r2SCAN, with a core hole predicts that BaMnS2 (Pnma) (element: S) has a mean S 2p3/2 core-level binding energy from core-hole calculations of 160.50 eV and a ΔEB of S 2p3/2 (max − min over sites) of 0.03 eV.